| Compound | Case | Theory | Theoretical lowest direct band-gap energy E_dir [eV] |
|---|---|---|---|
| silica (SiO₂) | (0001) film, ≈7 Å thick, O → S substitution at the outermost O sites | PBE | 2.823 |